- zero-bias junction of FE ZrO2(001) (Pca2_1) with Mo-terminated MoN(0001) on both sides, 8-cation-layer monodomain film, abrupt interfaces, NiAs-type MoN electrodes strained to match, cubic fluorite as the polarization reference: PBEsol on r2SCAN+rVV10 geometries (remark: the same calculation in HSE06 missed its lab check; the electrode is strained by up to 7.6%) n-type SBH (polarization away from the interface) 0.88 eV, φ_Bn at the interface where P points from the film into the electrode 1.76 eV, hole injection barrier at the electrode from which the polarization points away 2.96 eV, Φ_p (P pointing toward the interface) 2.08 eV
- (100)-cut slab of alpha-PbO2-type TiO2 (Pbcn) with 6 cationic layers and vacuum on both sides, Miller indices referred to a 4.5 × 5.5 × 4.9 Å cell, 1 H2O adsorbed per 27 Å² surface cell on each side: PBEsol on r2SCAN+rVV10 geometries (remark: the same calculation in r2SCAN+rVV10 missed its lab check) surface energy per unit area (mean of both faces, relative to the crystal and free H2O at 0 K) 0.48 J/m2, adsorption energy per H2O relative to the bare film (negative if favorable) -1.367 eV
- bare (10-10) face of beta-Si3N4, N atom (bonded to 2 C and Hf; one of 2 alike) of intact adsorbed Hf(NMe2)4, coverage 0.76 × 10¹⁴ cm⁻²: r2SCAN on r2SCAN+rVV10 geometries (remark: at best metastable, as a reacted form is lower; a bond of the surface opens) ground-state Bader charge of N -1.28 e, Q_Bader of N (final state, incl. core-hole charge) -1.18 e, adsorbate's uptake of Bader electrons in response to core ionisation (overstates the charge transfer) 0.14, range of initial-state N 1s core-level shifts among like atoms (max − min) 0.29 eV
- bixbyite indium(III) oxide, substitutional Cr impurity at the In site, charge +2, spin 1/2, on the In site with 6 O at a mean 2.19 Å, about C2 symmetry, nucleus: In with 6 O at 2.09 to 2.37 Å, 3.86 Å from the atom with the most spin, mean of 2 alike: HSE06 (remark: the isotropic part lacks core polarization) Fermi contact hyperfine parameter a of ¹¹⁵In 28.9 MHz, ¹¹⁵In anisotropic HF coupling A_aniso (A∥ = A_iso + 2A_aniso) 0.57 MHz
- amorphous In-Zn mixed oxide with a molar In-to-Zn ratio of 5:1, O atom (neighbours In at 2.08 Å (which has 6 O), In at 2.17 Å (6 O), In at 2.28 Å (5 O), In at 2.29 Å (6 O)), non-defective cell, melt-quench realization 7, spectrum broadened by 1 eV, photon energies calibrated using the experimental ZnO peak: r2SCAN with half a core hole (remark: such values missed their lab check; a learned potential made the glass) O K-edge onset energy (σ = 0.25 Mb) 531.60 eV, E_centroid (O K-edge XAS, 528–548 eV) 538.21 eV, 1st peak energy in O K-XANES (of 3 peaks) 533.5 eV, absorption peak position E_peak at the O K edge (peak 2 of 3) 537.0 eV, O K-edge photoabsorption peak location (no. 3 of 3) 546.0 eV
- Th diffusion in bulk Ir: PBEsol (remark: the same calculation in r2SCAN missed its lab check) energy difference between substitutional Th and the most stable state of Th there 0.00 eV, relative stability of the Th_Ir–V_Ir pair (energy above the most stable Th state there) 0.73 eV
- OH-treated C dangling bond (Si3 back-bonded) near the SiO2/4H-SiC interface on the polar faces, 0.9 Å deep in 4H-SiC, interface 2, C-face (000-1) 4H-SiC/SiO2: r2SCAN (remark: one site in one model; the site was built around H, so may be tight; a lower structure may be missing; its depth differs with its charge; not checked against measurements) passivation reaction energy (negative if exothermic) exchanging atoms with O2 molecules and H2 molecules (Fermi level at mid-gap of 4H-SiC) -2.18 eV, passivation reaction energy (negative if exothermic) from H2O, releasing 1/2 H2, Fermi level at mid-gap of 4H-SiC 0.31 eV
- Al8SbAs7 (F-43m), Li at an interstitial site, ordered alloy, under the most favorable growth conditions for the defect, Δμ_Li = -0.84 eV relative to the elemental phase: r2SCAN with HSE06 band edges (remark: a lower state may be missing; not checked against measurements) E_form at the VBM (q = +1) -0.56 eV, defect formation energy E^f for a mid-gap Fermi level 0.27 eV
- 4H-SiC:Mg (P63mc, 1.56% of C sites, [Mg] = 7.6×10²⁰ cm⁻³), periodic array of neutral dopants, site beside 4 Si (hexagonal), at the undoped r2SCAN lattice, site symmetry m: r2SCAN (remark: not checked against measurements; another form is close in energy, and other methods may prefer it) avg. NN bond length at the Mg atom 2.373 angstrom, shortest Mg nearest-neighbor distance 2.236 angstrom, longest bond length around Mg 2.436 angstrom, displacement Δr of Mg relative to the host lattice site 0.71 angstrom, net magnetisation per impurity atom 2 Bohr magnetons, mean NN distance d_NN of the replaced atom (undoped host) 1.886 angstrom
- GaN(10-10) with 4.1 × 10¹⁴ NH2 cm⁻² replaced by Cl, starting from one NH2 per top Ga and one H per top N, reaction NH2(surface) + 1/2 Cl2(g) → Cl(surface) + 1/2 N2(g) + H2(g), 0.99 nm^2 surface supercell: r2SCAN+rVV10 (remark: not checked against measurements) average ΔE of reaction over the coverage range from zero to the present coverage -1.02 eV
- gas-phase ligand-exchange reaction SiH2(CH3)2 + AlH3 → SiH3CH3 + AlH2(CH3): ωB97M-V//ωB97X-D3(BJ) Eckart tunneling correction factor for the highest transition state at 100 °C 1.1, Eckart tunneling correction factor for the highest transition state at 200 °C 1, Eckart tunneling correction factor for the highest transition state at 300 °C 1, Eckart tunneling correction factor for the highest transition state at 400 °C 1
- otherwise clean (110)-oriented AlSb surface, reaction AsH2C(CH3)3(g) + CH3* → AsHC(CH3)3* + CH4(g) (exchange with a surface group; the molecule's H atom bonds to the surface group's C atom, and the rest of the molecule stays on the surface) at a surface Al atom, neighbouring Sb site occupied by H, cell area 1.61 nm²: r2SCAN+rVV10 (remark: not checked against measurements) surface reaction barrier from the adsorbed reactant, E_act 1.22 eV, transition-state energy relative to the separated reactants -0.03 eV, E_a,rev (from adsorbed products) 1.01 eV
- Si-Si bond of SiH(OH)-Si on an edge of an H-terminated ten-atom silicon cluster (a (100) surface model), oxidized by H2O2 in the presence of HCl in water, 3 more explicit waters, c(etchant) = 1 mol/L, etchant preassembled, oxidation in multiple steps: r2SCAN-D4/SMD//B3LYP-D4 (remark: this method missed its lab check; in ωB97M-V/SMD it lies below a neighboring minimum, so is no barrier from that side) Gibbs energy of activation for TS1 measured from the separated reactants (Si-O formation and H transfer, 25 °C) 47.4 kJ/mol
- Mo_Al near the a-Al2O3/monolayer MoS2 interface, 2.0 Å from interface 1 in a-Al2O3, coordinated by 4 O: r2SCAN+rVV10 (remark: one site in one model; includes a wider rearrangement of the stack; the defect moves or rebonds away from this site; not converged with the cell's size; the same calculation in HSE06 missed its lab check) (+2/+1) charge transition level above the VBM of monolayer MoS2 1.53 eV
- H2* → 2 H* on Al/Ir-terminated IrAl(110) at 2.9 N(CH3)2 nm⁻² precoverage, cell cross-section 1.02 nm^2: RPBE//rev-vdW-DF2 (remark: the saddle is mainly another motion than the bond's breaking; the clean surface's value is doubtful) transition-state energy relative to that on the clean surface, both referenced to the gas phase 0.12 eV
- amorphous In-Ga oxide (In:Ga = 3:1), In atom (neighbours O at 2.01, 2.04, 2.05, 2.23 and 2.43 Å; nearest metal Ga at 3.28 Å; 2.23 Å from the defect) at an O vacancy (charge +2; the missing O was bonded to 3 In and 1 Ga; nearest metals In at 1.9 Å, In at 2.2 Å, Ga at 2.4 Å, In at 2.6 Å and In at 3.3 Å): r2SCAN ΔSCF (remark: not checked against measurements; a learned potential made the glass; without the cell's charged background, about 0.2 eV higher per unit of positive charge) In 3d core-level shift (CLS) from the mean In binding energy in the pristine film 0.52 eV
- the reactant complex of the gas-phase ligand exchange Al(CH3CH(CH3)O)(CH3)2 + Ga(CH3)3 → Al(CH3)3 + Ga(CH3CH(CH3)O)(CH3)2, singlet: PW6B95-D3(BJ)//ωB97X-D3(BJ) (remark: not checked against measurements) ΔH(298 K) relative to separated reactants -53.6 kJ/mol
- gaseous Dy(C5H5)2Cl in the saturated vapor over solid Dy(C5H5)2Cl, chain structure, space group P212121, 4 formula units per primitive cell: PBE0-D4//rev-vdW-DF2 (remark: the same calculation in rev-vdW-DF2 missed its lab check on differences between like compounds; melting and decomposition are ignored; this method overstates metal-organics' vapor pressures, on average over tenfold; a very soft mode may overstate the entropy and pressure) mole fraction at T(P_vap = 1 Torr) 5.9e-06
- amorphous Si2N2O surface bearing 1.7 NH2, 3.4 OH and 3.4 NH nm⁻², Br atom (bonded to Hf; one of 4 alike) of intact adsorbed HfBr4, coverage 0.85 × 10¹⁴ cm⁻²: PBEsol ΔSCF on r2SCAN+rVV10 geometries (remark: not checked against measurements; one small patch, and a learned potential made the glass; the surface is metastable, as it has a lower form) Br 3d5/2 binding energy shift relative to Br bonded to Hf in gas-phase HfBr4 -2.29 eV
- pristine α-Al2O3(0001), surface Al atom (bonded to 3 O, and to O of the adsorbate; 0.3 Å above the adsorbate-free surface's top heavy atom) beside intact adsorbed WOCl4, coverage 0.73 × 10¹⁴ cm⁻²: r2SCAN+rVV10 (remark: partly dissociated, with a bond stretched by over 18%; at best metastable, as a reacted form is lower; a bond of the surface opens) shortest Al–O bond length 1.72 angstrom, longest Al-O bond distance 1.73 angstrom, surface–adsorbate Al–O bond length 1.91 angstrom
- adsorbate-free Mo(110), loss peak (mostly the C-H stretch of CH3 bonded to N; the lower in wavenumber of 2 such) in the infrared difference spectrum (after less before, reacting groups only, field normal to the surface, 20 cm-1 line width) of the step NMe2* → MeN=CH2* + H* (earlier: NMe2 is adsorbed alone), supercell cross-section 1.1 nm²: r2SCAN+rVV10 (remark: such values missed their lab check in r2SCAN+rVV10; the product may have lower forms) harmonic frequency 2866 1/cm
- gas-phase ligand-exchange reaction GaF3 + SiCl(CH3)3 → GaClF2 + SiF(CH3)3: PW6B95-D3(BJ)//ωB97X-D3(BJ) (remark: not checked against measurements) H(TS) − H(separated reactants) at 298 K on the singlet (S = 0) surface -33.8 kJ/mol
- N2H4 adsorbed on amorphous HfO2 with 6.7 F per nm², coverage 0.84 per nm², intact: r2SCAN+rVV10 (remark: one small patch, and a learned potential made the glass; the surface is metastable, as it has a lower form; a bond of the surface opens) distortion energy of the surface on adsorption 0.69 eV, E(adsorbate in adsorbed geometry) − E(relaxed free adsorbate) 0.21 eV, interaction energy of adsorbate and substrate frozen in their adsorbed geometries -2.78 eV, nonlocal vdW term of the adsorption energy -0.24 eV, change in zero-point energy upon adsorption 0.14 eV, highest-frequency harmonic mode of the adsorbate 3526 1/cm
- short-circuited TiN(111)/Al0.67Sc0.33N(0001)/TiN(111) capacitor with a wurtzite film and Ti-terminated electrodes, 8 cation planes thick, ordered alloy with zigzag chains of the rarer cation, rock-salt TiN strained to fit the film, single domain, with Y in place of all the outermost cations at its top interface, polarized away from the top interface: RPBE on r2SCAN+rVV10 geometries (remark: not checked against measurements; the electrode is strained by up to 5.6%; carriers spilled into the film in r2SCAN+rVV10, so barriers and fields reflect a pinned band edge, not the interface) top-interface CBO shift from the stoichiometric-interface value -1.32 eV